In4N2AsSb in Pmm2 | HSE06 | volume: 22.4 Å³ per atom
Hf2PtNiSi4 in Pm, (001)-plane biaxial strain: +1.5% | r2SCAN | volume: 14.9 Å³ per atom
TaTiAlMo5 in I4mm | HSE06 | volume: 15.7 Å³ per atom
Hf2Pd3Si4 in P-3m1 | PET-OMat-S (machine-learned potential) | volume: 18.1 Å³ per atom
BeCdSnPbP4 in I-4 | MACE-MPA-0 (machine-learned potential) | volume: 23.5 Å³ per atom
Rh3AgCu2Al2 in Pmmm, +0.8% strain applied along the [010] axis | r2SCAN | volume: 13.4 Å³ per atom
LaClAt2 in R3m, (0001)-plane biaxial strain: +1% | HSE06+D3 | volume: 40.2 Å³ per atom
CaPt6B2 in P6/mmm | PBEsol+SOC | volume: 16.0 Å³ per atom
PdNi2Sn in P4/mmm | PBEsol | volume: 13.6 Å³ per atom
LaAlSe3 in Pm-3m | PBEsol | volume: 23.2 Å³ per atom
rhombohedral InSe, +1% strain applied along the [1-100] axis | HSE06+D3 | volume: 30.2 Å³ per atom
VNi in P4/mmm, -0.5% uniaxial strain along [001] | PBEsol | volume: 11.4 Å³ per atom
In4Al2P5As in P3m1, -0.8% biaxial strain in the (0001) plane | r2SCAN | volume: 24.0 Å³ per atom
ZrSnPtS6 in P3m1, +0.5% biaxial strain in the (0001) plane | PET-MAD-S 1.6+D3(BJ) (machine-learned potential) | volume: 21.3 Å³ per atom
Pd3Cd in P63/mmc | PBEsol | volume: 15.6 Å³ per atom
AgCu8 in C2/m | r2SCAN | volume: 12.1 Å³ per atom